DFT results

Within transition-state theory on rev-vdW-DF2//r²SCAN+rVV10 (no better than guessing on published processes), the initial uptake of MoF6 with no inhibitor on bare Ta(110) surface versus an amorphous Si<sub>3</sub>N<sub>4</sub> surface with 4.3 NH<sub>2</sub> per nm² and 4.3 NH per nm² (precursor supplied at 10 Pa) (remark: this method missed its lab check on sticking probabilities; first steps on ideal surfaces, not a film's selectivity; one patch of a glass that a learned potential made; the slab has a lower form; this approach missed its lab check on selectivity; uptake on Ta(110) may be too high) is found to have a decadic logarithm of the uptake rate ratio r(Ta(110))/r(Si<sub>3</sub>N<sub>4</sub>) at 250 °C of 2.2, a decadic logarithm of the uptake rate ratio r(Ta(110))/r(Si<sub>3</sub>N<sub>4</sub>) at 400 °C of 2.9 and a decadic logarithm of the uptake rate ratio r(Ta(110))/r(Si<sub>3</sub>N<sub>4</sub>) at 550 °C of 3.3.